First-principles data

formula  symmetry  system  theory  formation energy E_f [eV]
Ti2HfGe2  No. 127  neutral vacancy on the Hf sublattice, 30-atom cell, chemical potentials of the pure elements  r2SCAN+SOC  3.13
Cd2P2O7  No. 2  neutral vacancy on the O sublattice (site 1 of 7), 44-atom cell, chemical potentials of the pure elements  DFT-PBEsol  3.95